{"compound": "GaInIr₂Ca₄N₂", "space_group": "I4/mmm, No. 139", "method": "LDA", "remark": "doubtful: the cell and its end members may not have kept one structure", "energy of mixing from Ca2IrInN and Ca2IrGaN in the P4/mmm structure [meV/atom]": 1.977}